Calculated properties

compound & symmetry & method & remark & highest optical phonon frequency at Γ [1/cm] \\
\hline
Y5LuN6 & C2/m & PET-MAD-S 1.6 (machine-learned potential) & without LO-TO splitting & 567 \\